DFT-PBEsol gives the arsenic interstitial (As_i) in hexagonal gallium(III) nitride (in the lowest form on its migration path) (remark: a rival form or path lies close; not checked against measurements) a trace of the relaxation volume tensor for q = +3, E_F at the VBM of 22.9 Å^3 and a relaxation volume for q = +3, E_F at the CBM of 39.7 Å^3.

HSE06 on r2SCAN geometries predicts that a Ga atom (bonded to 4 O; to 5 O without the defect; 2.05 Å from the defect) at an O vacancy holding one H (charge -1; as H on metal; the missing O was bonded to 2 Ga and 1 Zn; nearest metals Zn at 1.4 Å, Ga at 1.4 Å, Ga at 2.0 Å, Zn at 3.4 Å and Zn at 3.7 Å) in amorphous InGaZnO4 generated with a cooling rate of 3 K/ps (remark: such values missed their lab check; a learned potential made the glass; it may ionize in a larger cell; metals trap two of the electrons, and in HSE06 such forms are almost never as stable as charge +1) has a NQCC C_Q for Ga-71 of -27.7 MHz.